Simulation summary

DFT (r2SCAN) gives SrPd4P2 [P42/mnm] an elastic constant C11 of 157 GPa, an elastic constant C12 of 94.2 GPa, an elastic constant C13 of 108 GPa, an elastic constant C33 of 182 GPa, an elastic constant C44 of 65.2 GPa and an elastic constant C66 of 34.7 GPa. DFT (r2SCAN) gives SrNiRhAs2 [P4/nmm] an elastic constant C11 of 161 GPa, an elastic constant C12 of 81.0 GPa, an elastic constant C13 of 86.6 GPa, an elastic constant C33 of 171 GPa, an elastic constant C44 of 66.2 GPa and an elastic constant C66 of 48.5 GPa. DFT (r2SCAN) predicts that Sr2PtHfO6 [P21/c] has an elastic constant C46 of -4.5 GPa. r2SCAN+rVV10 gives Ca3Au2Sb2 [C2/m] an elastic constant C44 of 30.3 GPa, an elastic constant C55 of 31.8 GPa, an elastic constant C66 of 23.2 GPa, an elastic constant C15 of 12.0 GPa, an elastic constant C25 of 1.1 GPa and an elastic constant C35 of 15.8 GPa.